DFT results

Q: What does ωB97M-V//ωB97X-D3(BJ) give for the gas-phase dissociation Y(NH2)(NEtMe)2⁺ (rearranged) → Y(NH2)(NEtMe)⁺ (rearranged) + NEtMe (remark: not checked against measurements)?
A: The ΔE of dissociation at 0 K is 1.94 eV.